Simulation summary

Formula & Symmetry & System & Theory & Result & observed \\
\hline
strontium bismuth oxide Sr$_4$Bi$_2$O & I4mm, #107 & - & r2SCAN0 & net spin moment 0.00 μB per atom & - \\
magnesium vanadium oxide Mg$_2$VO$_3$ & P$\bar{3}$m1, #164 & - & r2SCAN+U+rVV10 & net spin moment 0.00 μB per atom & - \\
AlZnON & Pca2$_1$, #29 & - & HSE06 & calculated electronic band gap 3.67 eV & - \\
pyrochlore Ru$_2$Ca$_2$O$_7$ & - & - & r2SCAN & net spin moment 0.00 μB per atom & - \\
bilayer Ruddlesden-Popper Mo$_2$Sr$_3$O$_7$ & - & - & r2SCAN, harmonic & minimum optical phonon frequency at q = 0 (r2SCAN, imaginary given as negative) 82 cm⁻¹; r2SCAN frequency of the highest-lying Γ phonon before the LO-TO correction 652 cm⁻¹; min. cell-doubling phonon freq. (r2SCAN, imaginary as negative) -11 cm⁻¹; maximum phonon frequency (r2SCAN) 683 cm⁻¹ & - \\
neodymium magnesium ruthenium oxide NdMg$_2$RuO$_6$ & Pc, #7 & - & r2SCAN & E$_f$ -2.51 eV per atom & - \\
yttrium scandium oxide YSc$_2$O$_4$ & Cmcm, #63 & - & r2SCAN & E$_f$ -3.65 eV per atom & - \\
LiSb$_3$O$_4$Cl$_2$ & Amm2, #38 & - & r2SCANh & calculated electronic band gap 2.96 eV & - \\
WAl$_4$ intermetallic & Cm, #8 & - & r2SCAN & net spin moment 0.00 μB per atom & - \\
GdAs & Fm-3m & - & r2SCAN & density 7.55 g/cm3; energy of cohesion 5.19 eV per atom; D(E$_F$) 0.073 per eV per atom & - \\
CoH6C4O6 & P21/c & - & r2SCAN+rVV10 & density 2.37 g/cm3; energy relative to the most stable decomposition products 151 meV per atom; energy of cohesion 4.77 eV per atom & - \\
ordered GaSe$_{0.5}$S$_{0.5}$ & P$\bar{3}$m1, #164 & - & a photovoltaic cell's simulation (drift-diffusion, with HSE06's gap and AMSET on r2SCAN's bands) & optical-to-electrical conversion efficiency under 405 nm laser irradiation 40.0 %; fill factor under 405 nm laser illumination 83 %; short-circuit current per unit incident power under 405 nm laser illumination 312 mA/W; V$_{oc}$ under 405 nm laser irradiation 1.55 V & - \\
NbRhSb & F-43m & - & r2SCAN & relative energy of the ZrBeSi-type structure 98 meV per atom & - \\
palladium indium silicide Pd$_4$InSi & Pmc2$_1$, #26 & (001)-oriented surface & r2SCAN & surface energy per unit area 1.36 J/m2 & - \\
La$_2$PdGa intermetallic & P2$_1$/m, #11 & no spin & r2SCAN & volume 26.8 A^3/atom & - \\
Hg3Bi4Sb2 & P-1 & - & r2SCAN+rVV10 & density 10.11 g/cm3; energy of cohesion 1.95 eV per atom; D(E$_F$) 0.29 per eV per atom & - \\
cesium potassium gold antimonide CsK$_2$Au$_3$Sb$_2$ & R$\bar{3}$m, #166 & (0001)-oriented surface & r2SCAN+rVV10 & surface energy per unit area 0.33 J/m2 & - \\
Ca$_3$SbBO$_3$ & P6$_3$/mmc, #194 & - & HSE06 & calculated smallest direct gap 3.22 eV & - \\
bixbyite V$_2$O$_3$ & - & - & HSE06 & net spin moment 0.00 μB per atom & - \\
nickel platinum fluoride NiPtF$_6$ & R$\bar{3}$, #148 & - & r2SCAN+U & net spin moment 0.25 μB per atom & saturation moment per atom = 0.136 μB (LiSbF6 type, 4.2 K, magnetization vs 1/H) \\
CoNi$_5$ intermetallic & P4/mmm, #123 & - & PBEsol+DMFT at 600 K with a fixed double counting, paramagnetic & calculated paramagnetic-phase band gap from dynamical mean-field theory 0.0 eV; DMFT mass enhancement 2.20; DMFT electronic specific heat coefficient per formula unit 116.2 mJ/(mol K²); largest equal-time local moment along one axis in DMFT 1.72 μ_B; max. long-lived local moment m$_z$ (DMFT, PM phase) 1.12 μ_B & - \\
SiAs$_4$Se$_8$ & P$\bar{4}$, #81 & - & r2SCAN+rVV10 & volume 27.6 A^3/atom & - \\
Cu2Al2Te3S & C2 & - & r2SCAN & volume 24.9 A^3/atom & - \\
Mg2MnF6 & P-31m & - & r2SCAN+U & B$_0$ 95 GPa & - \\